Simulation summary

RPBE run on Σ5 (310)[001] symmetric tilt GB in CsCl-type NiAl with Cl on Ni sites, solute coverage 1.29 atoms/nm² (remark: not checked against measurements) finished: minimum E_seg with respect to an equivalent bulk NiAl site (negative if bound) = -1.64 eV